Simulation summary

Task: estimate the HSE06 result for Si-site Cu (Cu(Si)) in 4H-SiC (4H polytype, charge 0, spin 3/2, on the hexagonal site of Si, about C3v symmetry, nucleus: C with 4 Si at 1.88 to 1.89 Å, 4.76 Å from the atom with the most spin, mean of 6 alike).
Answer: principal ¹³C hyperfine coupling constant of smallest magnitude 1.85 MHz, ¹³C hyperfine tensor eigenvalue with the second-largest absolute value 1.98 MHz, largest-magnitude principal value of the ¹³C hyperfine tensor 6.55 MHz and part of the ¹³C hyperfine constant a_iso due to core-electron spin polarization -1.62 MHz

Q: What does HSE06 give for a vacancy of C next to a vacancy of C in C (space group Fd-3m) (charge 0, spin 1, about C2 symmetry, nucleus: C with 3 C at 1.49 to 1.51 Å, with the most spin, mean of 2 alike) (remark: the ground state is unsure; may be spin-contaminated)?
A: The principal ¹³C hyperfine coupling constant of smallest magnitude is 78.1 MHz, the ¹³C hyperfine tensor eigenvalue with the second-largest absolute value is 78.7 MHz, the largest-magnitude principal value of the ¹³C hyperfine tensor is 170 MHz and the part of the ¹³C hyperfine constant a_iso due to core-electron spin polarization is -34.7 MHz.